According to r2SCAN+rVV10, perovskite CaTiO3 with 1 In for Ti and 1 Nb for Ti in 8 formula units (lowest arrangement found, stress-free, space group P1) (remark: not checked against measurements) has an average bond length dav of Ca of 2.451 Å, a smallest nearest-neighbor distance around Ca of 2.246 Å, an effective CN of Ca atoms of 7.2, a maximum Ca displacement from the ideal position of 0.34 Å, an average bond length dav of Ti of 1.954 Å and a smallest nearest-neighbor distance around Ti of 1.862 Å.